Computed values

When LuScGe2O7 (C2, #5) is calculated with SevenNet-0+D3(BJ) (machine-learned potential), the G_Hill is 48.69 GPa, the aggregate Young's modulus Y (VRH) is 130.2 GPa, the Voigt-Reuss-Hill Poisson ratio ν_VRH is 0.337, the polycrystalline longitudinal sound velocity is 5.979 km s⁻¹, the isotropic aggregate VS is 2.964 km s⁻¹ and the Debye temperature derived from elastic moduli is 421.3 K. When BaCaMo2O8 (barium calcium molybdenum oxide) (I-4, #82) is calculated with r2SCAN meta-GGA, the G_Hill is 29.69 GPa, the aggregate Young's modulus Y (VRH) is 78.24 GPa, the Γ-point frequency of the computational cell's topmost phonon branch is 901.2 cm-1, the alloy formation enthalpy from the I41/a parent compounds CaMoO4 and BaMoO4 is 33.56 meV/atom, the Voigt-Reuss-Hill Poisson ratio ν_VRH is 0.317 and the polycrystalline longitudinal sound velocity is 4.903 km s⁻¹.